At the HSE06 level, the (11-20) surface of Mg2SeTe (R3m) (15.3 Å film) shows a computed minimum vertical band gap of 3.019 eV.
At the HISS level, the (100) surface plane of BiAlSr2O6 (I4/m, #87) (slab thickness = 8.3 Å) shows a computed minimum vertical band gap of 2.405 eV.
At the HSE06 level, the (100) surface plane of PtK2As2 (Cmcm, #63) (slab thickness = 6.3 Å) shows a computed minimum vertical band gap of 0.833 eV.
According to sX-LDA, a (10-10)-oriented film of RhNaRb2Br6 (thickness t ≈ 13 Å (ordered-cell indices), Tl substitution at the outermost Rb sites) has a computed minimum vertical band gap of 2.776 eV.